Computed values

a collision-limit estimate on PBE0-D3(BJ) predicts that the gas-phase reaction AlH2(iPr) → AlH2 + iPr (remark: not checked against measurements) has an upper limit of log10 k∞ (k∞ in s⁻¹) at 200 °C of -12.2, an upper limit of log10 k∞ (k∞ in s⁻¹) at 300 °C of -6.9 and an upper limit of log10 k∞ (k∞ in s⁻¹) at 400 °C of -3.2.
r²SCAN + T-matrix and Boltzmann transport gives a Co atom occupying an Al lattice site in alpha-Al2O3 (q = -1, S = 3/2, n_def = 1×10²⁰ cm⁻³, without phonon–carrier scattering, orientational average) (remark: this method missed its lab check on dopants that give free carriers; the defect's scattering is probably a little low; leaves out scattering by the defect's spin or reorientation) a lattice thermal conductivity κ_L at 300 K for a boundary mean free path of 20 nm of 11.6 W/(m·K), a lattice thermal conductivity κ_L at 300 K for a boundary mean free path of 100 nm of 18.6 W/(m·K) and a lattice thermal conductivity κ_L at 300 K for a boundary mean free path of 1000 nm of 27.3 W/(m·K).
a collision-limit estimate on ωB97M-V//PBE0-D3(BJ) predicts that the gas-phase reaction InEt2(hmds) → InEt(hmds) + Et (hmds: bis(trimethylsilyl)amido) (remark: not checked against measurements) has an upper limit of log10 k∞ (k∞ in s⁻¹) at 200 °C of -6.8, an upper limit of log10 k∞ (k∞ in s⁻¹) at 300 °C of -2.0 and an upper limit of log10 k∞ (k∞ in s⁻¹) at 400 °C of 1.3.
CCSD(T)//ωB97X-D3(BJ) predicts that ion-pair dissociation of gaseous CH into C⁺ and H⁻ by electron impact (remark: not checked against measurements) has a thermodynamic threshold (T = 0 K) of 13.90 eV.
HSE06 gives the V_O+H complex in a-GaZnO with Ga:Zn = 2:1 (averaged over 12 sites coordinated by 2 Ga and 1 Zn, E_F at the CBM, referenced to ½O2 and ½H2) (remark: a learned potential made the glass; not checked against measurements; some of its traps are shallow in r2SCAN, and may ionise in a larger cell) a formation energy in charge state -1 of 4.23 eV.
r²SCAN+rVV10 gives the etch step (*Si)GeBr3 + H2O(g) → *SiH + GeBr3(OH)(g) (H2O breaking the last Ge-Si back bond) on H-Si(111) surface with each top Si atom singly terminated (simulation cell of 1.15 nm²) (remark: this method missed its lab check on barriers) an E_act (adsorbed reactants → TS) of 2.36 eV, an E_TS (relative to separated reactants) of 2.10 eV, an energy barrier for the back reaction from the adsorbed product complex of 1.91 eV and an overall activation barrier including desorption (largest uphill energy difference from any state to a later one) of 2.36 eV.
scalar-relativistic MP2 gives the Tc + Sb system (two neutral atoms in free space) (lowest unrestricted SCF solution located) (remark: less sure, as one determinant describes the pair poorly; unlike r2SCAN's) a net number of unpaired electrons at 1.5 Å of 0.00.
r²SCAN ΔSCF on r²SCAN+rVV10 geometries gives a C atom (bonded to O and Mo; one of 4 alike) of intact adsorbed Mo(CO)6 on clean c-TaN(100) with a distorted structure (areal coverage of 0.65 per square nanometer) (remark: not checked against measurements; the thin slab distorts; the surface is metastable, as it has a lower form; the slab is probably too thin, so it may be 0.4 eV off) a chemical shift ΔE_b of the C 1s photoelectron line after adding the work function of the surface without adsorbates, taking C attached to O and Mo in gas-phase Mo hexacarbonyl as zero of -3.93 eV, an initial-state part of the C 1s shift (relative to C bonded to O and Mo in gaseous hexacarbonylmolybdenum, after adding the adsorbate-free surface's work function) of -1.27 eV and a final-state (screening) part of the C 1s shift (relative to C bonded to O and Mo in gaseous hexacarbonylmolybdenum, after adding the adsorbate-free surface's work function) of -2.66 eV.
r²SCAN-D4//ωB97X-D3(BJ) predicts that dissociative electron attachment to gas-phase Pt(CO)2(PF3) producing Pt(CO)2⁻ and PF3 (remark: not checked against measurements) has a thermodynamic threshold (T = 0 K) of 0.02 eV.
r²SCAN-D4//ωB97X-D3(BJ) predicts that the gas-phase dissociation ZnH(OMe) → Zn(OMe) + H (remark: not checked against measurements) has a dissociation energy at 0 K of 3.36 eV.
ωB97X-D3(BJ) predicts that gaseous Ga(iPr)3 (name: triisopropylgallium) has a zero-point energy of 7.632 eV.
r2SCAN gives an O atom (bonded to 3 Ga; 3.01 Å from the defect) at interstitial H (charge -1; as a hydroxyl; nearest metals Ga at 2.4 Å, Ga at 2.4 Å, Zn at 2.9 Å, Ga at 2.9 Å and Ga at 3.3 Å) in amorphous Ga-Zn-O with Ga:Zn = 5:1 (remark: not checked against measurements; a learned potential made the glass; metals trap two of the electrons, and in HSE06 such forms are almost never as stable as charge +1; without the cell's charged background, about 0.2 eV higher per unit of positive charge; with the core hole its sign may differ) an initial-state O 1s binding energy relative to the average for oxygen in the defect-free film of -0.06 eV and a defect-induced initial-state shift in the O 1s binding energy of the same atom of 0.16 eV.
r²SCAN + Landauer transport predicts that Mg substituting for Si at the (112)[1-10] symmetric tilt grain boundary in C11b MoSi2 (1.22 solute atoms per nm²) (remark: this method missed its lab check on pure metals' clean boundaries; the functionals differ widely on the added resistance; may not be converged; sensitive to the cell, as the crystal has few channels) has a segregation-induced change in GB specific resistance of 2.5 fΩ m², a resistance–area product (RA) of 17.4 fΩ m², a mean electron reflection probability of 69.3 % and a Landauer G/A of 0.03990 ×10¹⁵ S/m².
r²SCAN+rVV10 gives the reaction Ru(EtCp)* + H2 → RuH(EtCp)* + H* (with that H on an atom that held the fragment) on non-crystalline Ta2O5 with 4.7 OH groups per square nanometre and Ru(EtCp) grafted onto O by reaction of 1,1′-diethylruthenocene with a surface O-H group (EtCpH eliminated) (A = 1.27 nm² per cell) (remark: not checked against measurements; one patch of a glass that a learned potential made; the slab has a lower form) an apparent activation energy relative to the separated reactants of 0.75 eV and an energy change of reaction from isolated reactants to adsorbed products of 0.16 eV.
ωB97M-V without VV10//ωB97X-D3(BJ) predicts that gaseous Zn(O2CH)2 (name: bis(formato)zinc) (remark: not checked against measurements) has an average static electronic dipole polarizability of 8.14 Å³.
PBEsol on r²SCAN+rVV10 geometries gives P4mm-phase BaTiO3 in bulk form (at -1% biaxial strain in its (001) plane) (remark: not checked against measurements) an optical permittivity normal to (001) of 5.45.
r2SCAN predicts that an O atom (bonded to 2 In and 1 Ga; 3.66 Å from the defect) at an O vacancy (charge 0; the missing O was bonded to 2 In and 1 Ga; nearest metals In at 1.7 Å, In at 1.8 Å, Ga at 2.4 Å, Ga at 3.5 Å and In at 3.7 Å) in non-crystalline InGaZnO4 formed by cooling at 270 kelvin per picosecond (remark: such values missed their lab check; a learned potential made the glass; includes a lasting rearrangement of the glass) has a ¹⁷O quadrupolar coupling constant C_Q of 5.15 MHz and a quadrupolar asymmetry parameter η_Q of 0.50.
ωB97M-V/SMD//B3LYP-D4 gives the aqueous cleavage of the Si-O bond of Si(C3H7)(OH)2-OSiH3 (a cluster model of a low-k film or a silane's monolayer) by water (pure water, 3 explicit water molecules added, via the associative pathway) (remark: this method missed its lab check) a gas-phase electronic contribution to the activation free energy at 25 °C of 84.8 kJ mol⁻¹, a solvation contribution to the Gibbs free energy of activation (implicit solvent, 25 °C) of -30.7 kJ mol⁻¹, a ΔZPE‡ at 25 °C of 6.0 kJ mol⁻¹, a thermal enthalpy contribution to the Gibbs free energy of activation at 25 °C of -7.7 kJ mol⁻¹ and a −TΔS contribution to ΔG‡ at 25 °C of 62.2 kJ mol⁻¹.
HSE06 gives H_ad–Fe_W complex, free-standing 2H-phase WSe2 single layer (remark: the same atoms are lower as another defect; such sites, shapes and spins missed their lab check) a Bader charge of the Fe atom in charge state 0 of 0.95 e, a separation between the H atom and its closest neighbour, Se, for q = 0 of 1.48 Å, a vertical distance of H above the outermost atomic plane, charge 0 of 1.17 Å, a Bader charge of the H atom in charge state 0 of -0.07 e, a total spin magnetization for charge state -1 of 4 μB and a separation between the Fe atom and its closest neighbour, Se, for q = -1 of 2.47 Å.
B3LYP-D4/C-PCM gives the reaction of the OH⁻ anion with In(OH)2(H2O)–OIn(OH)2(H2O) (model compound for In2O3) that cleaves the In–O linkage in water (3 extra explicit H2O, [etchant] = 1 M, hydrolysis pathway) (remark: this method missed its lab check; the metal has fewer neighbors than in many solids, so may react far more easily than its film; the metal may hold too few waters; ωB97M-V's barriers on metals are below measured ones; forms with a further bridge, which can be much lower, were left out) a free energy difference at 25 °C between the two points that fix the ωB97M-V barrier (upper minus lower) of 23.3 kJ mol⁻¹.
r2SCAN predicts that an O atom (bonded to 2 In and 1 Ga at 1.86 to 2.08 Å) in amorphous In-Ga-Zn oxide (In:Ga:Zn = 2:1:2) (defect-free, quenched sample 2) (remark: such values missed their lab check; a learned potential made the glass) has a ¹⁷O quadrupolar coupling constant C_Q of 5.99 MHz and a quadrupolar asymmetry parameter η_Q of 0.61.
r²SCAN+rVV10 predicts that one CH4 molecule in organosilicate glass (SiCOH) with one methyl group to each Si (modelled as Si22C22O33H66) (at one cell's lowest site, centred 2.1 Å from the nearest atom of the undisturbed glass, closest contact H to H 2.43 Å) (remark: not checked against measurements; the glass is a bond-switching model) has an incorporation energy relative to the isolated gas species (negative if bound) of -0.24 eV and a ΔZPE of dissolution of 0.05 eV.
PBE0-D3(BJ)/SMD//B3LYP-D4 predicts that the oxidative attack of H2O2 on the Ge–Si bond of the Ge(SiH3)(OH)2–SiH3 cluster model of SiGe in water (+6 explicit H₂O, c(etchant) = 1 mol/L, stepwise oxidation, alternative to the most favorable path found) (remark: this method missed its lab check; ωB97M-V's barriers for Ge and SiGe are far above those from measured etch rates) has a Gibbs free energy barrier at 25 °C (largest rise from the reactants or any preceding minimum) of 87.8 kJ mol⁻¹.
PBE0-D3(BJ) predicts that the gas-phase reaction Ru(C6H6)(C4H6) → Ru(C6H6) + butadiene (C4H6: butadiene) (remark: not checked against measurements) has a bond strength as the dissociation enthalpy at T = 298 K of 342.5 kJ mol⁻¹ and a molar reaction entropy Δ_rS_m at 298 K and 1 bar of 199 J/(mol K).